At the rVV10 level, Hf<sub>2</sub>Zr<sub>2</sub>S<sub>3</sub>Se<sub>5</sub> [P3m1, No. 156] (+1.5% (0001) biaxial strain) shows a lowest optical phonon at the zone centre (negative if imaginary) of 15.46 cm⁻¹.
At the GGA-PBEsol level, Ti<sub>4</sub>Cd<sub>3</sub> [P6/mmm, No. 191] shows a lowest optical phonon at the zone centre (negative if imaginary) of 64.57 cm⁻¹.
At the PET-OMat-S+D3(BJ) (machine-learned potential) level, InGa<sub>2</sub>AlO<sub>6</sub> [R-3, No. 148] shows a lowest optical phonon at the zone centre (negative if imaginary) of 109.8 cm⁻¹, a mean lattice thermal conductivity at 300 K of 6.559 W/(m K), a lattice thermal conductivity across the c axis at 300 K of 6.426 W/(m K), a lattice thermal conductivity along the c axis at 300 K of 6.825 W/(m K) and a mean lattice thermal conductivity at 300 K with a single isotope of each element of 6.574 W/(m K).
At the GGA-PBEsol level, WGeSi [F222] shows a lowest optical phonon at the zone centre (negative if imaginary) of 113.3 cm⁻¹.